First-principles data

Q: What does r²SCAN+rVV10 give for the reaction O-H* + WF6 → O-WF5* + HF (first ligand exchange) on α-quartz SiO2(10-10) at a vicinal silanol density of 7.6 nm⁻² (1.31 nm² cell)?
A: The net Bader charge of the reacting W atom at the saddle point is 3.46 e and the net Bader charge of the reacting F atom at the saddle point is -0.69 e.